Simulation summary

Within EAM (force field), AgCu$_{3}$ (P6$_{3}$/mmc, no. 194) is found to have a lowest Γ-point phonon frequency excluding acoustic modes (imaginary reported as negative) of 51.67 cm^-1. Hf6ZrTiO2 (P4/mmm) was studied in SevenNet-l3i5 (machine-learned potential), where its lowest Γ-point phonon frequency excluding acoustic modes (imaginary reported as negative) equals 47.49 cm^-1. Within r2SCAN+D3(BJ), C10H6Cl2N2S2 (P-1) (at 3 GPa) is found to have a lowest Γ-point phonon frequency excluding acoustic modes (imaginary reported as negative) of 72.28 cm^-1. Within SevenNet-l3i5 (machine-learned potential), AcLi$_{3}$As$_{2}$ (P$\bar{3}$m1, no. 164) is found to have a lowest Γ-point phonon frequency excluding acoustic modes (imaginary reported as negative) of 82.07 cm^-1. Within BLYP, InLaSeTe (R3m, no. 160) is found to have a lowest Γ-point phonon frequency excluding acoustic modes (imaginary reported as negative) of 38.56 cm^-1. W3MoO12 (Pmm2) was studied in PBEsol, where its lowest Γ-point phonon frequency excluding acoustic modes (imaginary reported as negative) equals -215.4 cm^-1. Within r²SCAN, Sc2Ni9Ga (P4/mmm) (remark: doubtful) is found to have a lowest Γ-point phonon frequency excluding acoustic modes (imaginary reported as negative) of 103.4 cm^-1. HgPbCaO$_{2}$Cl$_{2}$ (Cm, no. 8) was studied in PBEsol, where its lowest Γ-point phonon frequency excluding acoustic modes (imaginary reported as negative) equals 64.73 cm^-1, its average high-frequency dielectric constant equals 4.665 and its directionally averaged long-wavelength refractive index equals 2.160. Within PET-OMat-S (machine-learned potential), AlCrTiC (P$\bar{3}$m1, no. 164) is found to have a lowest Γ-point phonon frequency excluding acoustic modes (imaginary reported as negative) of 97.81 cm^-1. Within MACE-MPA-0 (machine-learned potential), Cd$_{7}$Gd$_{3}$ (Cmmm, no. 65) is found to have a lowest Γ-point phonon frequency excluding acoustic modes (imaginary reported as negative) of 47.86 cm^-1. Within PET-OMat-S (machine-learned potential), NiCo$_{2}$RuGe$_{2}$ (P3m1, no. 156) is found to have a lowest Γ-point phonon frequency excluding acoustic modes (imaginary reported as negative) of 102.6 cm^-1. Within r²SCAN, RbTiPO5 (Pna21) (at 2.5 GPa) is found to have a lowest Γ-point phonon frequency excluding acoustic modes (imaginary reported as negative) of 50.46 cm^-1. Within HISS, Cu$_{4}$Au$_{3}$Rh (I4/mmm, no. 139) is found to have a lowest Γ-point phonon frequency excluding acoustic modes (imaginary reported as negative) of 79.76 cm^-1. Within r2SCAN+rVV10, MnC18N5H16O4 (P-1) (+4.5% uniaxial strain along [001]) is found to have a lowest Γ-point phonon frequency excluding acoustic modes (imaginary reported as negative) of 40.23 cm^-1. Within PBEsol, MnFe2Ni (P4/mmm) (remark: doubtful) is found to have a lowest Γ-point phonon frequency excluding acoustic modes (imaginary reported as negative) of 162.8 cm^-1. Within r²SCAN, Al$_{2}$NiMn (P4/mmm, no. 123) is found to have a lowest Γ-point phonon frequency excluding acoustic modes (imaginary reported as negative) of 178.5 cm^-1.